Within r²SCAN, the (101) surface plane of Sr3Ti2O6 (#139) (d_slab = 3.8 Å) is found to have a work function Φ of 2.75 eV.
The (110) surface plane of Fe2Co (#139) (d_slab = 9.9 Å) was studied in HSE (remark: doubtful: the cells may be in different spin or electronic states, so their differences needn't come from the stated change), where its work function Φ equals 4.71 eV.
A thin (11-20)-oriented layer of BaZnGe (thickness ≈ 9 Å, Ca substituted for the outermost Ba) was studied in GGA-PBEsol, where its work function Φ equals 3.85 eV.
The (010) surface of Sr3Mg2Au3Sn (Amm2) (20.2 Å film) was studied in N12, where its work function Φ equals 2.52 eV.